Crystal	Space group	Case	Method	Volume per atom [Å^3/atom]
ordered Sn₀.₂₅Si₀.₇₅C	P4̄3m	[111] axis strained uniaxially by -0.8%	GFN1-xTB (tight binding)	11.6
WZrS₃Se	P3m1	(0001) biaxial strain, ε = -1.2%	PBE+D3(BJ)	19.6
TiNbO₄	P4̄m2	under 3 GPa pressure	r2SCAN	10.1
K2TaSbO6	P4/mmm	-	MACE-MPA-0 (machine-learned potential)	13.1